Calculated properties

diamond cubic Si, defect pair of a substitutional Pt dopant and a H interstitial, charge 0, spin 1/2, about Cs symmetry, nucleus: Si with 4 Si at 2.33 to 2.36 Å, 3.91 Å from the atom with the most spin, mean of 2 alike by DD-PBE0 on HSE06 geometries -> Voronoi spin population of the atom 0.037 electrons
m-HfO2, Au on the Hf site, charge +2, spin 1/2, about C1 symmetry, nucleus: Hf with 7 O at 2.02 to 2.24 Å, 2.15 Å from the atom with the most spin by DD-PBE0 on HSE06 geometries -> Voronoi spin population of the atom -0.011 electrons
4H-SiC (P63mc), Cl on C's site next to a vacancy of Si, 4H polytype, charge +2, spin 3/2, on the hexagonal site of Si and the quasi-cubic site of C, about Cs symmetry, nucleus: Si with 4 C at 1.84 to 1.90 Å, 1.84 Å from the atom with the most spin by r2SCAN on HSE06 geometries (remark: a state with opposed spins is lower; the ground state is unsure) -> Voronoi spin population of the atom 0.008 electrons